PBEsol ΔSCF on r2SCAN+rVV10 geometries predicts that a surface Ti atom (bonded to 3 N, and to F of the adsorbate; 0.7 Å above the adsorbate-free surface's top heavy atom) beside reacted NF3 (split into F2HN (with H from the slab, with no bond to the surface) and F (on Ti)) on TiN(111), with a full layer of NH in the places of the next N (coverage 1.08 per nm²) (remark: its lab check passed, but had no case like this; an idealized termination; its calibration, in a metal, may not carry over; other products may be lower) has a core-level Ti 2p3/2 binding energy (from the Fermi level, calibrated to one measured line) of 455.54 eV.

PBEsol ΔSCF on r2SCAN+rVV10 geometries predicts that a surface Ti atom (bonded to 5 O, and to I of the adsorbate; 1.6 Å below the adsorbate-free surface's top heavy atom; one of 3 alike) beside intact adsorbed HfI4 on hydroxylated anatase TiO2(001) at a terminal OH coverage of 4.7 nm⁻² (adsorbate coverage of 0.78 per nm²) (remark: its lab check passed, but had no case like this; the real surface's full reconstruction is left out; its calibration, in a metal, may not carry over; less sure, as electrons probably drifted into a level that the hole pulls down; less sure for a transition metal in a compound) has a core-level Ti 2p3/2 binding energy (from the vacuum level of the adsorbate-free surface, calibrated to one measured line) of 462.65 eV.

PBEsol ΔSCF on r2SCAN+rVV10 geometries predicts that a surface Ti atom (bonded to 8 Si, and to Cl of the adsorbate; 0.1 Å above the adsorbate-free surface's top heavy atom; one of 3 alike) beside reacted InCl3 (split into In (on Si) and 3 × Cl (on Ti)) on pristine (001) facet of C54-type TiSi2 (adsorbate coverage of 0.64 per nm²) (remark: its lab check passed, but had no case like this; the thin slab distorts; the surface is metastable, as it has a lower form; its calibration, in a metal, may not carry over; other products may be lower) has a core-level Ti 2p3/2 binding energy (from the Fermi level, calibrated to one measured line) of 454.17 eV.